First-principles data

monoclinic CaSn$_{4}$O$_{9}$ (space group C2)
functional: MACE-MPA-0 (machine-learned potential)
volume: 15.4 Å³ per atom

orthorhombic SrLaAg$_{10}$ (space group Pmmm)
functional: r2SCAN meta-GGA
lattice constant a: 4.641 Å
lattice constant b: 5.655 Å
lattice constant c: 9.786 Å

KTcO3 (space group P21/m), (001) surface, 19.6 Å film
functional: HISS
theoretical smallest direct gap: 3.464 eV

Co2Ag2Cu3 (space group Cm), Pd substituting for Ag (next to 4 Ag, 5 Co and 3 Cu), 1 in 10
functional: HSE12s
density of states within about 0.4 eV of the Fermi level: 0.225 states/eV per atom

trigonal Ti$_{3}$W$_{3}$Al$_{2}$C$_{4}$ (space group P3m1), neutral C vacancy ($\mathrm{V_{C}}$) (site 4 of 4), 48-atom cell, chemical potentials of the pure elements
functional: r2SCAN meta-GGA
formation energy: 2.38 eV

Sc5CN4 (space group I4/m)
functional: TM
density of states within about 0.4 eV of the Fermi level: 0.292 states/eV per atom

trigonal Cd$_{6}$S$_{2}$SeTe$_{3}$ (space group P3m1), neutral Cd vacancy ($\mathrm{V_{Cd}}$) (site 6 of 6), periodic cell with 36 atoms
functional: DFT (PBEsol)
remark: doubtful: the moment doesn't fit the electron count, so bands are partly filled on this k-mesh
net spin moment of the cell: 0.639 μB
largest spin moment on one atom: 0.047 μB

Sr9In3O2 (space group P-3m1)
functional: DFT (PBEsol)
density of states within about 0.4 eV of the Fermi level: 0.817 states/eV per atom

Pd3Se2 (space group Cmcm), (100) surface, 3.6 Å film
functional: DFT (PBEsol)
work function: 4.84 eV

cubic LiBa$_{2}$RuO$_{6}$ (space group Fm$\bar{3}$m), substitutional Cu impurity at the Li site ($\mathrm{Cu_{Li}}$), 1/4 substitution
functional: DFT (PBEsol)
density of states within about 0.4 eV of the Fermi level: 0.583 states/eV per atom
spin polarisation near the Fermi level: 11.31 %
net spin moment of the cell: 2.406 μB
largest spin moment on one atom: 0.372 μB

rock-salt SnTe (space group Fm$\bar{3}$m), substitutional As impurity at the Sn site ($\mathrm{As_{Sn}}$), 1/16 substitution
functional: r2SCAN meta-GGA
theoretical gap between filled and empty levels: 0.000 eV

tetragonal Ti$_{2}$ZnGa (space group P4/mmm), neutral Ga-on-Zn antisite defect ($\mathrm{Ga_{Zn}}$), 32-atom cell, chemical potentials of the pure elements
functional: r2SCAN meta-GGA
formation energy: -0.58 eV

Hf2TiVN4 (space group R-3m)
functional: HSE06 hybrid DFT
density of states within about 0.2 eV of the Fermi level: 0.374 states/eV per atom

NaAuPbSe2 (space group P2/c)
functional: BEEF-vdW
theoretical band gap: 1.04 eV

monoclinic Sn$_{2}$Ge$_{2}$STe$_{3}$ (space group Pm), neutral S-on-Te antisite defect ($\mathrm{S_{Te}}$) (next to 2 Ge and 1 Sn), periodic cell with 32 atoms
functional: r2SCAN meta-GGA
theoretical widest gap near the Fermi level: 0.625 eV
theoretical gap between filled and empty levels: 0.625 eV

hexagonal CuS
functional: r2SCAN+D3(BJ)
density of states within about 0.4 eV of the Fermi level: 0.317 states/eV per atom